KPuGeS3 (P21/m) / r²SCAN+rVV10 shifted to the HSE06 gap / static refractive index n(0) 2.51 / electronic dielectric constant 6.29 / refractive index at a wavelength of 589 nm 2.73 / double refraction at long wavelengths 0.556 / birefringence (λ = 589 nm) 0.822 / direct-transition absorption onset at α = 1 × 10⁴ cm⁻¹ 1.59 eV